{"formula": "gaseous Ti(NMe2)3(OSiH3)⁻", "case": "doublet, anion of: tris(dimethylamido)(siloxo)titanium", "xc": "ωB97X-D3(BJ)", "Hirshfeld spin population on the siloxo ligand": 0.02}